{"formula": "rhombohedral LaHfAs2", "sg": "#166", "xc": "PET-OMat-S (machine-learned potential)", "elastic constant C44 [GPa]": 76.38, "ν_VRH": 0.272, "longitudinal sound speed in the polycrystalline material [km/s]": 4.439, "polycrystalline transverse sound velocity [km/s]": 2.485, "Debye temperature ΘD from the average sound velocity [K]": 285.4}
{"formula": "Sr4Ir4Ga2SiGe", "sg": "I4mm", "xc": "WC", "DOS near EF (about ±0.4 eV) [states/eV per atom]": 0.486}
{"formula": "(11-20)-oriented trigonal SrPtWO6 surface", "sg": "#149", "case": "5.2 Å film", "xc": "HSE06", "remark": "doubtful: a missing or small moment may come from starting with too little spin, or none", "ionisation energy [eV]": 6.85}
{"formula": "FrVTe2", "sg": "C2/c", "case": "Cs substituting for Fr, 12.5% Cs", "xc": "r2SCAN+D3(BJ)-ATM", "total magnetization of the cell [μB]": 16, "highest spin magnetic moment among all atomic sites [μB]": 2.100}
{"formula": "Na2MgZrSe4", "sg": "P2/m", "case": "neutral Se vacancy (next to 2 Mg, 3 Na and 1 Zr), 32-atom cell", "xc": "DD-RSH-CAM", "calculated maximum gap around the Fermi energy [eV]": 1.702, "total magnetization of the cell [μB]": 0.000, "highest spin magnetic moment among all atomic sites [μB]": 0.000}
{"formula": "(100)-oriented tetragonal ZrTi3N4 surface", "sg": "#139", "case": "8.6 Å film", "xc": "HSE06", "calculated bandgap energy [eV]": 0.00}
{"formula": "(100)-oriented tetragonal La4Ag3Sn surface", "sg": "#139", "case": "5.4 Å film", "xc": "LDA", "remark": "doubtful: it includes the strain energy of another functional's geometry", "surface energy per unit area [J/m^2]": 0.91}
{"formula": "Pt4In", "case": "(100) surface slab, about 9 Å thick ({310} on the underlying cubic axes), with Ni for the outermost Pt", "xc": "HSE06", "remark": "doubtful", "vacuum work function [eV]": 4.36}
{"formula": "monoclinic InGa5Se2S4", "sg": "#8", "case": "Te dopant on a Se site (Te_Se) (site 2 of 2), 1 in 6", "xc": "r2SCAN+D3(BJ)", "substitution energy [eV]": 0.72}
{"formula": "rhombohedral PtAgBi2O6", "sg": "#146", "xc": "BLYP", "remark": "doubtful: the average over energy may be far from the value at the Fermi level itself, and can even change the other way", "DOS near EF (about ±0.4 eV) [states/eV per atom]": 0.316}
{"formula": "(100)-oriented orthorhombic Mg3ZnO4 surface", "sg": "#44", "case": "3.5 Å film", "xc": "HSE06", "calculated minimum direct band gap [eV]": 3.772}
{"formula": "L12 AuCu3", "sg": "Pm-3m", "case": "Ta substituting for Cu, 1 in 24", "xc": "rev-vdW-DF2", "remark": "doubtful: it includes the strain energy of another functional's geometry", "substitution energy [eV]": 0.81}
{"formula": "hexagonal Hf5Sn3", "sg": "#193", "case": "neutral B interstitial (B_i), 32-atom cell", "xc": "BEEF-vdW", "DOS near EF (about ±0.4 eV) [states/eV per atom]": 0.602}
{"formula": "Ta3NbMo4", "sg": "P4/mmm", "case": "V substituting for Nb, 1 in 4", "xc": "r2SCAN", "DOS near EF (about ±0.4 eV) [states/eV per atom]": 0.719}
{"formula": "tetragonal WPt8", "sg": "#139", "xc": "PET-OMAD-S (machine-learned potential)", "mean atomic volume [A^3/atom]": 15.0}
{"formula": "Ca6Al2O", "sg": "C2/m", "case": "N substituting for O, 1 in 4", "xc": "SevenNet-l3i5 (machine-learned potential)", "substitution energy [eV]": 3.22}